First-principles data

crystal, space group, method, result, lab value
CuGd₂O₄, No. 139, DFT (r2SCAN), largest atomic moment 6.85 μB; magnetisation 0.00 T; lead of parallel spins over the best other order -27 meV per magnetic atom, -
Al₄GeO₈, No. 12, DFT (r2SCAN), density 3.99 g/cm³; energy above competing phases 13 meV/atom; cohesive energy 6.10 eV/atom, Al4GeO8 (phase not stated): density 3.63 g/cm³
cubic AsGa, -, AFQMC on cohesion (with the RPA's size correction), cohesive energy by AFQMC 3.39 eV per atom; share of the cohesive energy that comes from correlation 48.7 %, "cohesive energy 151.7 kcal/mol (sphalerite, heat of atomization from formation and evaporation heats)"
CaCrLaO₆V, No. 7, r2SCAN+rVV10, shear modulus 99 GPa; Young's modulus 254 GPa, -
CuN₃, No. 141, derived from DFT (r2SCAN), band gap of the r2SCAN run from which G0W0 starts 1.10 eV, -
5H-BaO₃V, -, DFT (r2SCAN), density 6.13 g/cm³; energy above competing phases 68 meV/atom; cohesive energy 6.01 eV/atom, -
BaCd, No. 221, derived from ABINIT (r2SCAN) and from the RPA on formation and cohesion (on r2SCAN's orbitals), disagreement between the RPA's formation energy and the functional's 0.029 eV per atom, -
Fe₃In₃Sn₄, No. 229, DFT (r2SCAN), largest atomic moment 2.49 μB; magnetisation 0.00 T; size of the spin polarisation at Fermi level 0.00 %; lead of parallel spins over the best other order -133 meV per magnetic atom, -
Ag₂GeMgTe₄, No. 82, DFT (r2SCAN), net magnetic moment 0.00 μB/atom, -
LiScSe₂, No. 227, r2SCAN+rVV10, bulk modulus 53 GPa, -
GeNi₄O₈Ti, No. 160, hybrid DFT (HSE06), volume 10.3 Å³/atom, -
Ti3SnO8, P2, r2SCAN+U+rVV10, volume 10.6 Å³/atom, -